PBE+D3(BJ) run on WMoS2Te2 (space group P3m1), -3% biaxial strain in the (0001) plane finished: E_strained − E_unstrained = 27.93 meV per atom, average in-plane stress (tensile positive) = -7.411 GPa
CHGNet 0.3.0 (machine-learned potential) run on orthorhombic TiNiSi, -2% (001) biaxial strain finished: E_strained − E_unstrained = 4.295 meV per atom, average in-plane stress (tensile positive) = -2.315 GPa
rigid-ion Morse (force field) run on MgZn₂O₃ (space group Imm2, #44), sheared by +3.6% between the [001] and [100] axes finished: E_strained − E_unstrained = 3.090 meV per atom, tangential stress = 2.334 GPa
DFT-PBE run on CuGaTi2O6 (space group R3), +0.8% uniaxial strain along [1-100] finished: E_strained − E_unstrained = 0.366 meV per atom, uniaxial stress σ (positive in tension) = 1.551 GPa
PET-MAD-S 1.6 (machine-learned potential) run on W₄Mo₃ (space group Fmm2, #42), [010] axis strained uniaxially by +2% finished: E_strained − E_unstrained = 5.624 meV per atom, uniaxial stress σ (positive in tension) = 5.679 GPa
PET-OMAD-S (machine-learned potential) run on HfZr₂N₃ (space group P6̄m2, #187), (0001) plane strained biaxially by +1%, remaining dimensions unchanged finished: E_strained − E_unstrained = 4.116 meV per atom, average in-plane stress (tensile positive) = 5.546 GPa
DFT-PBEsol run on ordered Ba₀.₂₅Sr₀.₇₅F₂ (space group R3̄m, #166), -1% (0001) biaxial strain finished: E_strained − E_unstrained = 1.524 meV per atom, average in-plane stress (tensile positive) = -1.167 GPa
MACE-MPA-0 (machine-learned potential) run on Y2TaNbO8 (space group C2), +1.2% uniaxial strain along [100] finished: E_strained − E_unstrained = 0.822 meV per atom, uniaxial stress σ (positive in tension) = 1.659 GPa
rSCAN run on ordered SnSe₀.₅Te₀.₅ (space group Cm, #8), [001] axis strained uniaxially by +0.75% finished: E_strained − E_unstrained = 0.278 meV per atom, uniaxial stress σ (positive in tension) = 0.399 GPa
DFT-PBEsol run on Pb₂TiSnO₆ (space group Pmm2, #25), (100) plane strained biaxially by +2%, remaining dimensions unchanged finished: E_strained − E_unstrained = 7.732 meV per atom, average in-plane stress (tensile positive) = 4.842 GPa
DFT-r2SCAN run on SrAuAs (space group P63/mmc), +3% biaxial strain in the (10-10) plane finished: E_strained − E_unstrained = 15.13 meV per atom, average in-plane stress (tensile positive) = 3.058 GPa
CHGNet 0.3.0 (machine-learned potential) run on NiAs-type molybdenum mononitride (space group P6₃/mmc, #194), -2.25% (112̄0) biaxial strain finished: E_strained − E_unstrained = 11.83 meV per atom, average in-plane stress (tensile positive) = -6.990 GPa